MoCl5(ads) → MoCl4(ads) + Cl(ads) on tetragonal MoSi2(112) (Si termination, Cl precoverage 6.5 nm⁻²), slab cell with a surface area of 1.24 nm²
functional: harmonic transition-state theory on RPBE//rev-vdW-DF2
remark: the surface itself rearranges; the layer rearranges into a higher form than its reference, and a lower one may exist; an adsorbed state may be short-lived; the barrier may be far too high, as the path may not begin at the reactant's lowest pose; the saddle has no imaginary mode on a rigid slab; may include a further rebuilding of the surface; the saddle is mainly another motion than the bond's breaking; may be too fast, as any rise to the separated fragments isn't counted; further bonds break past the saddle; the reactant is unbound in this method, so this means little
log10 k_f(200 °C) in s⁻¹: -25.7
log10 k_f(300 °C) in s⁻¹: -19.5
log10 k_f(400 °C) in s⁻¹: -15.2

Ge(100)-(2×1), with one H on each dimer atom, etch step (*Ge)GeI3 → *GeI + GeI2(g) (GeI2 leaving; once the site has reacted with 2 HI), 1.28 nm² cell
functional: rev-vdW-DF2//r2SCAN+rVV10
remark: r2SCAN+rVV10 missed its lab check on desorption; may include the relief of strain in an etched pit
energy of reaction to form the isolated products: 0.86 eV
desorption energy E_des of the volatile product: 0.72 eV

amorphous GeS2, one N2 molecule, at one cell's bottleneck, centred 2.48 Å from the nearest atom of the undisturbed glass, closest contact N to S 2.76 Å, at the transition state
functional: r2SCAN+rVV10
remark: a learned potential made the glass; one of the path's saddles is unconfirmed, so the barrier may be too low
net Bader charge on the molecule: -0.05 e
bond length of the molecule: 1.113 Å
maximum host-atom displacement: 0.49 Å
distortion energy of the glass matrix: 0.31 eV

reaction Co(iPr-amd)2* → Co(CH3CH(CH2)NC(CH3)NCH(CH3)CH3)(iPr-amd)* + H* on Co/Si-terminated CoSi(100) precovered with 5.1 Cl per nm², 1.56 nm² cell, iPr-amd: N,N'-diisopropylacetamidinate
functional: harmonic transition-state theory on RPBE//rev-vdW-DF2
remark: includes a transfer of charge that depends on the cell, and is probably overstated; the surface itself rearranges; the layer rearranges into a higher form than its reference, and a lower one may exist; may be too fast, as any rise to the separated fragments isn't counted; may be bound too weakly, as this method favours another spin
log10 k_f(200 °C) in s⁻¹: -50.8
log10 k_f(300 °C) in s⁻¹: -40.6
log10 k_f(400 °C) in s⁻¹: -33.5

O diffusion along the coincidence interface of Cu(111) with N-terminated wurtzite AlN(000-1), 13:9 heterointerface supercell, azimuthal angle 13.9°, misfit strain of -2.2% and -2.2% accommodated in AlN
functional: r2SCAN meta-GGA
remark: this method missed its lab check; an idealized interface; some host atoms leave their sites in the lowest form; the cell's two interfaces act on each other across the thin layer
ΔE(O_i) relative to the most stable O state there: 0.00 eV

metathesis reaction Ga(C2H5)3 + Al(CH3)3 → Ga(C2H5)2(CH3) + Al(C2H5)(CH3)2 in the gas phase
functional: ωB97X-D3(BJ)
reaction entropy ΔS_r (298 K, 1 bar): 21.9 J/(mol K)

amorphous In-Ga-Zn oxide (In:Ga:Zn = 1:3:2), O atom (bonded to 1 In, 1 Ga and 2 Zn; 3.02 Å from the defect) at interstitial H (charge +1; as a hydroxyl; nearest metals Ga at 2.4 Å, Ga at 2.5 Å, Ga at 2.5 Å, Zn at 2.6 Å and In at 3.1 Å)
functional: r2SCAN meta-GGA
remark: not checked against measurements; a learned potential made the glass; without the cell's charged background, about 0.2 eV higher per unit of positive charge; with the core hole its sign may differ
O 1s BE shift (initial state only) vs. mean O BE of the defect-free film: 0.55 eV
initial-state contribution to the O 1s binding energy shift, referenced to the same atom with no defect present: 0.21 eV

one Ni adatom on free-standing monolayer h-BN with a tetravacancy (one N and its three neighbours removed) whose 6 rim atoms each hold one H
functional: rev-vdW-DF2 on r2SCAN+rVV10 geometries
remark: not checked against measurements; assumes that the spin changes freely
penetration barrier through the sheet from the landing site: 0.09 eV